Calculated properties

[DFT (PBEsol)] Be2 Cd2 Se1 Te3 (Fmm2, #42): formation energy from the elements = -0.37 eV per atom
[vdW-DF3-opt2] MgSnSe2 (P-3m1), on the lattice of MgGeSe2 (remark: doubtful: the gap is so narrow that the bands may be crossed or inverted): computed band-gap energy = 0.08 eV
[r2SCAN meta-GGA] Ag1 Ti2 (I4/mmm, #139), +1% uniaxial strain along [100]: c lattice constant = 11.73 Å, mass density = 6.575 g/cm³, average distance from each atom to its closest neighbor = 2.829 Å, shortest bond length from Ti to its first coordination sphere = 2.793 Å, longest Ti–X distance (X = first-shell neighbor) = 2.971 Å, average transverse strain = -0.326 % [expt.: unstrained Ag1 Ti2 (MoSi2 type (C11b), I4/mmm): a = 2.96, c = 11.85 Å (converted to the accepted unit cell)]
[SCAN] As4 Mo1 Ta1 W2 (Pmm2, #25), on the lattice of TaW2MoP4: computed band-gap energy = 0.00 eV
[AM05] Al3 Co1 Ni1 Pt1 (P4mm, #99): atomic volume = 12.4 Å3/atom
[DFT (PBEsol)] YIn2Ga2N5 (Imm2): incompressibility = 146 GPa
[DFT (PBEsol)] Br3 In2 K1 (Immm, #71): highest zone-center phonon frequency of the computed cell = 124.0 cm^-1
[DFT (PBEsol)] O8 Sr6 Zr1 (Fm-3m, #225): computed E_g (direct) = 3.789 eV
[r2SCAN meta-GGA] La3 O1 Sn1 (Pm-3m, #221), -1.6% biaxial strain in the (001) plane: DOS near E_F (about ±0.2 eV) = 0.930 states/eV per atom, ΔE vs. the undeformed cell = 6.386 meV atom⁻¹, mean in-plane normal stress in the tension-positive convention = -2.553 GPa
[r2SCAN meta-GGA] Al3 Ga3 Ni2 Ru4 (I4/mmm, #139): formation energy from the elements = -0.55 eV per atom
[GAM] Cs2 O3 Sn2 (R-3m, #166): harmonic mean of the directional hole effective masses = 0.278 mₑ, VRH shear modulus G = 15.30 GPa, Young's modulus (Voigt–Reuss–Hill average) = 36.70 GPa, C11 = 68.53 GPa, C12 = 18.06 GPa
[DFT-LDA] Ge1 Si2 Sn3 (Imm2, #44), -1.5% biaxial strain in the (001) plane: lowest optical-branch frequency at the BZ center (negative for an imaginary mode) = 62.29 cm^-1
[HSE06 hybrid DFT] La3 Ni1 O1 (Pm-3m, #221): DOS near E_F (about ±0.2 eV) = 0.908 states/eV per atom
[GW (G0W0 from r²SCAN)] Al2 Hf1 Ru1 (F-43m, #216), on the lattice of TiRuAl2: computed E_g (direct) = 0.292 eV
[r2SCAN meta-GGA] MgZn4O5 (R3m): harmonic mean of the directional hole effective masses = 0.715 mₑ
[SevenNet-l3i5 (machine-learned potential)] Al3 As2 Cu1 Te2 (P-4m2, #115): C44 = 33.90 GPa, Poisson's ratio from the Hill-averaged bulk and shear moduli = 0.306, isotropic aggregate V_P = 4.601 km s⁻¹, speed of sound (shear waves, polycrystal) = 2.431 km s⁻¹, elastic-constant Debye temperature T_D = 274.0 K
[DFT (PBEsol)] Mn1 Pt2 (Immm, #71) (remark: not the ground state): atomic volume = 14.3 Å3/atom
[rMS-RPBEl] ZrAl2Mn3 (P4/mmm): DOS near E_F (about ±0.2 eV) = 0.670 states/eV per atom, spin polarisation in the vicinity of the Fermi level = -33.71 %, max. atomic spin moment m_s = 3.374 μB
[DFT (PBEsol)] Ag3 Pt1 Sb4 Yb4 (P-43m, #215): VRH shear modulus G = 30.44 GPa, Young's modulus (Voigt–Reuss–Hill average) = 79.72 GPa, highest zone-center phonon frequency of the computed cell = 153.4 cm^-1, energy of mixing ΔE_mix (reference states: YbPtSb and YbAgSb, both in space group F-43m) = -14.38 meV atom⁻¹, Poisson's ratio from the Hill-averaged bulk and shear moduli = 0.309, isotropic aggregate V_P = 3.380 km s⁻¹
[DFT (PBEsol)] Li2AlIrO4 (P2/m), -1% biaxial strain in the (100) plane: ΔE vs. the undeformed cell = 2.213 meV atom⁻¹, mean in-plane normal stress in the tension-positive convention = -4.019 GPa
[HISS] Mo3 Nb2 Ta4 (P-3m1, #164), on the lattice of Nb2W4Mo3: computed band-gap energy = 0.00 eV
[rVV10] Au1 P1 S2 (Cm, #8), +2.4% uniaxial strain along [001]: computed band-gap energy = 0.25 eV
[r2SCAN meta-GGA] IrCoAl2 (Fm-3m): mass density = 10.16 g/cm³, average distance from each atom to its closest neighbor = 2.530 Å, lattice parameter a = 5.843 Å, Co-site bond length averaged over the 8 nearest neighbours = 2.530 Å
[DFT (PBEsol)] Lu1 Se4 V1 (I4_1/a, #88): atomic volume = 23.5 Å3/atom
[PET-MAD-S 1.6 (machine-learned potential)] Al1 Cu4 Ti1 (F-43m, #216): isotropic aggregate V_P = 5.695 km s⁻¹, speed of sound (shear waves, polycrystal) = 2.946 km s⁻¹, elastic-constant Debye temperature T_D = 417.6 K
[HSE12] černýite (copper cadmium tin sulfide): computed band-gap energy = 1.61 eV [expt.: band gap = 1.4 eV (tetragonal)]
[PET-OMAD-S (machine-learned potential)] C1 N2 Zr3 (Cm, #8): formation energy from the elements = -1.11 eV per atom
[HSE06+D3(BJ)] Hf1 S6 Ti1 Zr1 (Cm, #8): computed E_g (direct) = 1.350 eV
[HSEsol] C54 RuAl2: computed E_g (direct) = 1.769 eV
[DFT (PBEsol)] Ge2 La1 Pd1 Zn1 (I-4m2, #119): computed band-gap energy = 0.00 eV
[LAK] Au2 Si2 Y1 (I4/mmm, #139), on the lattice of YFe2Si2: DOS near E_F (about ±0.2 eV) = 0.195 states/eV per atom
[r2SCAN meta-GGA] Nb3Ni (Pm-3n): atomic volume = 16.3 Å3/atom